First-principles data

Task: estimate the HSE result for hexagonal CaYB4 (space group P6/mmm).
Answer: electronic DOS in a window of about ±0.2 eV centered on the Fermi energy 0.172 states/eV per atom, isotropic shear modulus μ (Hill approximation) 132.9 GPa, aggregate Young's modulus Y (VRH) 305.3 GPa, elastic tensor component C11 339.7 GPa, elastic tensor component C12 51.79 GPa and elastic tensor component C13 50.30 GPa

Q: What does HSE give for Pt2CdGa2 (space group P-3m1)?
A: The electronic DOS in a window of about ±0.2 eV centered on the Fermi energy is 0.295 states/eV per atom.

Task: estimate the r2SCAN+rVV10 result for SrCuIn2Sn (space group I4mm).
Answer: electronic DOS in a window of about ±0.2 eV centered on the Fermi energy 0.241 states/eV per atom

Task: estimate the OFR2 result for monoclinic HfNbMo2 (space group Pm).
Answer: electronic DOS in a window of about ±0.2 eV centered on the Fermi energy 0.957 states/eV per atom and mean carrier speed at the Fermi energy 4.499 10⁵ m/s